ωB97M(2) with measured sublimation enthalpies and rev-vdW-DF2's formation energy of the solid gives the reaction Ni(tmeda)Cl2(g) + 3 SiH4(g) → NiSi2(s) + tmeda(g) + SiCl2(g) + 6 H2(g) (tmeda: tetramethylethylenediamine) (remark: the same calculation in ωB97M-V missed its lab check) a ΔrH(298 K) of 0.00 eV.
ωB97M-V with measured sublimation enthalpies predicts that the reaction Co(iPr-amd)2(g) + 17/10 SiH4(g) → Co(s) + 17/10 SiH3N(C(CH3)(NCH(CH3)2))(CH(CH3)2)(g) + 1/4 CH3CH2CH3(g) + 3/5 HCN(g) + 21/20 CH4(g) (iPr-amd: N,N'-diisopropylacetamidinate) (remark: this method missed its lab check) has a ΔrH(298 K) of -1.63 eV.
CCSD(T) with measured sublimation enthalpies and rev-vdW-DF2's formation energy of the solid gives TiSi2 deposition via TiF4(g) + 4 SiCl4(g) + 8 H2(g) → TiSi2(s) + 2 SiF2(g) + 16 HCl(g) a ΔrH(298 K) of 13.19 eV.
CCSD(T) with measured sublimation enthalpies predicts that the reaction Pt(CH3)2(CO)2(g) + HCHO(g) → Pt(s) + 3 CO(g) + 2 CH4(g) has a ΔrH(298 K) of -1.45 eV.
ωB97M(2) with measured sublimation enthalpies predicts that the reaction Ir(CH2CHCH2)(CO)3(g) + 1/4 N2H4(g) → Ir(s) + 3/2 C2H2(g) + 3 CO(g) + 3/2 H2(g) + 1/4 N2(g) (remark: the same calculation in ωB97M-V missed its lab check) has a ΔrH(298 K) of 4.63 eV.
ωB97M-V with measured sublimation enthalpies and rev-vdW-DF2's formation energy of the solid predicts that MoOCl4(g) + 7 SiHCl3(g) -> MoSi2(s) + 4 SiCl4(g) + SiCl3OH(g) + 6 HCl(g) (remark: this method missed its lab check) has a ΔrH(298 K) of -2.14 eV.
ωB97M(2) with measured sublimation enthalpies and rev-vdW-DF2's formation energy of the solid gives the reaction TiBr4(gas) + 3 SiH3CH3(gas) ⟶ TiSi(solid) + 2 SiBr2(gas) + 3 H2(gas) + 3 CH4(gas) (remark: the same calculation in ωB97M-V missed its lab check) a ΔrH(298 K) of 1.98 eV.
ωB97M-V with measured sublimation enthalpies gives the reaction Ru(C6H6)(chd)(g) + 3/2 HCHO(g) → Ru(s) + C6H6(g) + 3 C2H2(g) + 3/2 CO(g) + 5/2 H2(g) (chd: 1,3-cyclohexadiene) (remark: this method missed its lab check) a ΔrH(298 K) of 5.11 eV.
ωB97M-V with measured sublimation enthalpies predicts that the reaction Ni(dmap)2(g) + Si2H6(g) → Ni(s) + 2 SiH3OCH(CH2N(CH3)2)(CH3)(g) (dmap: 1-dimethylamino-2-propoxide) (remark: this method missed its lab check) has a ΔrH(298 K) of -2.61 eV.
CCSD(T) with measured sublimation enthalpies gives the reaction Cu(hfac)(vtms)(g) + 1/2 CH3CH2OH(g) → Cu(s) + Hhfac(g) + vtms(g) + 1/2 CH3CHO(g) (Hhfac: hexafluoroacetylacetone (enol), hfac: hexafluoroacetylacetonate, vtms: vinyltrimethylsilane, SiC5H12) a ΔrH(298 K) of 0.80 eV.
ωB97M-V with measured sublimation enthalpies and rev-vdW-DF2's formation energy of the solid gives the reaction Sc(Me-amd)3(g) + 1/2 Si2H6(g) → ScSi(s) + 3 C2H4(g) + 6 HCN(g) + 6 H2(g) (Me-amd: N,N'-dimethylacetamidinate) (remark: this method missed its lab check) a ΔrH(298 K) of 12.16 eV.
CCSD(T) with measured sublimation enthalpies and rev-vdW-DF2's formation energy of the solid predicts that the reaction 5 Ni(CH2CHCH2)Cp(g) + 8 AlI3(g) + 5/2 H2(g) → Ni5Al3(s) + 5 AlCp(g) + 5 C2H2(g) + 12 I2(g) + 5 CH4(g) has a ΔrH(298 K) of 28.87 eV.
ωB97M(2) with measured sublimation enthalpies and rev-vdW-DF2's formation energy of the solid predicts that the reaction Co(iPr-amd)2(g) + 4 SiH3Cl(g) → CoSi2(s) + 2 HiPr-amd(g) + 2 SiCl2(g) + 5 H2(g) (HiPr-amd: N,N'-diisopropylacetamidine, iPr-amd: N,N'-diisopropylacetamidinate) (remark: the same calculation in ωB97M-V missed its lab check) has a ΔrH(298 K) of 0.18 eV.
ωB97M(2) with measured sublimation enthalpies and rev-vdW-DF2's formation energy of the solid gives the reaction 2 Ni(iPr-dad)2(g) + 1/2 Si2Cl6(g) → Ni2Si(s) + 4 CH3CN(g) + 6 C2H4(g) + 4 C2H2(g) + 4 HCN(g) + 13/2 H2(g) + 3 HCl(g) (iPr-dad: 1,4-diisopropyl-1,4-diazabutadiene) (remark: the same calculation in ωB97M-V missed its lab check) a ΔrH(298 K) of 22.63 eV.
ωB97M(2) with measured sublimation enthalpies and rev-vdW-DF2's formation energy of the solid gives the reaction Ni(Me-amd)2(g) + 4 AlH3(N(CH3)3)(g) → NiAl3(s) + AlH2(Me-amd)(g) + CH3NC(CH3)NCH2(g) + 4 N(CH3)3(g) + 11/2 H2(g) (Me-amd: N,N'-dimethylacetamidinate) (remark: the same calculation in ωB97M-V missed its lab check) a ΔrH(298 K) of -0.73 eV.
ωB97M(2) with measured sublimation enthalpies and rev-vdW-DF2's formation energy of the solid gives the reaction 4 [Al(N(CH3)2)3]2(g) + TaBr5(g) → Al3Ta(s) + 5 Al(N(CH3)2)2Br(g) + 7 HN(CH3)2(g) + 7 CH3NCH2(g) (remark: the same calculation in ωB97M-V missed its lab check) a ΔrH(298 K) of 16.92 eV.